Calculated properties

Al(CH3CH(CH2)CH3)3 adsorbed on Al-terminated θ-CuAl2(001) precovered with 1.6 hfac per nm², 1.83 nm² cell, hfac: hexafluoroacetylacetonate | RPBE//rev-vdW-DF2 (remark: the same calculation in rev-vdW-DF2 missed its lab check on clean surfaces; the surface itself rearranges; it may split as it lands; an adsorbed state may be short-lived; it binds differently on the clean surface) | ΔΔE_ads vs. clean surface (positive = weaker binding): 0.91 eV
Mo(CH2CHCH2)4(ads) on O-precovered Mo(110) with an O areal density of 11.4 × 10^14 cm⁻², 1.75 nm² cell | optB88-vdW//rev-vdW-DF2 (remark: the same calculation in rev-vdW-DF2 missed its lab check on clean surfaces; the layer has a lower arrangement that the search missed; it binds differently on the clean surface) | ΔΔE_ads vs. clean surface (positive = weaker binding): 0.93 eV
HCOOH adsorbed on Ir(111) precovered with 1.2 (EtCp) per nm², 1.61 nm² cell | optB88-vdW//rev-vdW-DF2 (remark: the same calculation in rev-vdW-DF2 missed its lab check on clean surfaces; the clean surface's cell may differ in width) | ΔΔE_ads vs. clean surface (positive = weaker binding): 0.07 eV
atomic H adsorbed on Ru(10-15) precovered with 1.8 chd per nm², 1.69 nm² cell, chd: 1,3-cyclohexadiene | r²SCAN+rVV10//rev-vdW-DF2 (remark: the same calculation in rev-vdW-DF2 missed its lab check on clean surfaces; the clean surface's cell may differ in width) | ΔΔE_ads vs. clean surface (positive = weaker binding): 0.00 eV
atomic I adsorbate on Si-terminated tetragonal MoSi2(112) with a preadsorbed (CH3)3CN density of 2.4 per nm², 1.65 nm² cell | optB88-vdW//rev-vdW-DF2 (remark: the same calculation in rev-vdW-DF2 missed its lab check on clean surfaces; the clean surface's cell may differ in width) | ΔΔE_ads vs. clean surface (positive = weaker binding): 0.16 eV
Rh(acac)(CO)2 adsorbed on Rh(211) precovered with 11.2 H per nm², 1.78 nm² cell, acac: acetylacetonate | RPBE//rev-vdW-DF2 (remark: the same calculation in rev-vdW-DF2 missed its lab check on clean surfaces; an adsorbed state may be short-lived) | ΔΔE_ads vs. clean surface (positive = weaker binding): 1.34 eV
SiHCl3 adsorbate on Si-terminated TaSi2(10-12) bearing 15.7 F atoms nm⁻², 1.53 nm² cell | RPBE//rev-vdW-DF2 (remark: the same calculation in rev-vdW-DF2 missed its lab check on clean surfaces; the surface itself rearranges; the layer rearranges into a lower form than its reference; an adsorbed state may be short-lived; the layer has a lower arrangement that the search missed; the search may have missed a lower arrangement of the layer; may include a further rebuilding of the surface) | ΔΔE_ads vs. clean surface (positive = weaker binding): -0.05 eV
IrF6* on Si-terminated IrSi(011) (b < a < c) at a preadsorbed Cl coverage of 7.6 nm⁻², 1.57 nm² cell | optB88-vdW//rev-vdW-DF2 (remark: the same calculation in rev-vdW-DF2 missed its lab check on clean surfaces; it may split as it lands) | ΔΔE_ads vs. clean surface (positive = weaker binding): 2.00 eV
Al(CH3)3 adsorbed on the CH3-precovered (6.6 nm⁻²), Al/Co-terminated CoAl(110) surface, 0.91 nm² cell | r²SCAN+rVV10//rev-vdW-DF2 (remark: the same calculation in rev-vdW-DF2 missed its lab check on clean surfaces; an adsorbed state may be short-lived; it may split as it lands; the slab's lower magnetic state isn't used; it binds differently on the clean surface) | ΔΔE_ads vs. clean surface (positive = weaker binding): 1.14 eV
SiH2Cl2 adsorbed on the CH3O-precovered Si-terminated NbSi2(10-12) surface (7.8 CH3O/nm²), 1.53 nm² cell | optB88-vdW//rev-vdW-DF2 (remark: the same calculation in rev-vdW-DF2 missed its lab check on clean surfaces; the surface itself rearranges; an adsorbed state may be short-lived; it may split as it lands; it binds differently on the clean surface) | ΔΔE_ads vs. clean surface (positive = weaker binding): 0.39 eV
Ti(N(CH3)2)3Cp adsorbed on Si-terminated C54-TiSi2(111) precovered with 8.8 Cl per nm², 1.82 nm² cell | RPBE//rev-vdW-DF2 (remark: the same calculation in rev-vdW-DF2 missed its lab check on clean surfaces; may include a further rebuilding of the surface; it binds differently on the clean surface) | ΔΔE_ads vs. clean surface (positive = weaker binding): -0.11 eV
MoCl5 adsorbed on the CH3-precovered Si-terminated Mo3Si(110) surface (5.9 CH3/nm²), 1.35 nm² cell | rev-vdW-DF2 (remark: this method missed its lab check on clean surfaces; the layer rearranges into a higher form than its reference, and a lower one may exist; it may split as it lands) | ΔΔE_ads vs. clean surface (positive = weaker binding): 1.34 eV
CO adsorbed on Al-terminated RuAl(100) precovered with 11.2 CO per nm², 1.07 nm² cell | RPBE//rev-vdW-DF2 (remark: the same calculation in rev-vdW-DF2 missed its lab check on clean surfaces; it binds differently on the clean surface) | ΔΔE_ads vs. clean surface (positive = weaker binding): 0.61 eV
SiH3SiH2SiH2 adsorbed on the PF3-precovered (4.3 nm⁻²), Co/Si-terminated CoSi(100) surface, 1.17 nm² cell | rev-vdW-DF2 (remark: this method missed its lab check on clean surfaces; an adsorbed state may be short-lived; an adsorbate has partly split) | ΔΔE_ads vs. clean surface (positive = weaker binding): 2.62 eV
Si2Cl6 adsorbate on Si-terminated NiSi2(111) bearing 15.6 Ni atoms nm⁻², 1.15 nm² cell | optB88-vdW//rev-vdW-DF2 (remark: the same calculation in rev-vdW-DF2 missed its lab check on clean surfaces; it binds differently on the clean surface) | ΔΔE_ads vs. clean surface (positive = weaker binding): -0.43 eV
Ni(CH2CHCH2)2 adsorbed on the N(CH3)2-precovered (2.6 nm⁻²), Ni/Si-terminated NiSi(111) surface, 1.16 nm² cell | rev-vdW-DF2 (remark: this method missed its lab check on clean surfaces; the layer rearranges into a higher form than its reference, and a lower one may exist; it binds differently on the clean surface) | ΔΔE_ads vs. clean surface (positive = weaker binding): 1.59 eV
SiH3Cl adsorbed on Ru/Si-terminated CsCl-type RuSi(110) precovered with 13.4 O per nm², 0.97 nm² cell | r²SCAN+rVV10//rev-vdW-DF2 (remark: the same calculation in rev-vdW-DF2 missed its lab check on clean surfaces; the surface itself rearranges; the layer rearranges into a lower form than its reference; it may split as it lands; an adsorbed state may be short-lived; the layer has a lower arrangement that the search missed; may include a further rebuilding of the surface; it binds differently on the clean surface) | ΔΔE_ads vs. clean surface (positive = weaker binding): 1.52 eV
adsorbed AlH3(N(CH3)3) on RhAl(110) with mixed Al/Rh termination and a precoverage of 3.0 PF3 per nm², 1.01 nm² cell | RPBE//rev-vdW-DF2 (remark: the same calculation in rev-vdW-DF2 missed its lab check on clean surfaces; it may split as it lands) | ΔΔE_ads vs. clean surface (positive = weaker binding): 0.51 eV
adsorbed Al(CH3)2 on a NiAl(110) surface terminated by aluminum and nickel and already carrying 2.4 acetylacetonate ligands per square nanometer, 1.64 nm² cell, acac: acetylacetonate | rev-vdW-DF2 (remark: this method missed its lab check on clean surfaces; the clean surface's cell may differ in width) | ΔΔE_ads vs. clean surface (positive = weaker binding): -0.16 eV